[r2SCAN meta-GGA] amorphous InGaZnO4, Zn atom (neighbours O at 1.94, 1.98, 2.14 and 2.19 Å; nearest metal Ga at 2.70 Å; 6.2 Å from the defect) at an O vacancy holding one H (charge 0; as H on metal; the missing O was bonded to 1 In, 2 Ga and 1 Zn; nearest metals Ga at 1.8 Å, Zn at 2.1 Å, In at 2.3 Å, Ga at 2.4 Å and In at 3.3 Å) (remark: not checked against measurements; a learned potential made the glass; it may ionize in a larger cell; the isotropic part lacks core polarization; this form is never the stable one in HSE06): a_iso(⁶⁷Zn) = 141 MHz, principal ⁶⁷Zn hyperfine coupling constant of smallest magnitude = 134 MHz, ⁶⁷Zn hyperfine coupling A_yy (intermediate-magnitude principal value) = 137 MHz, ⁶⁷Zn hyperfine principal value (largest in magnitude) = 154 MHz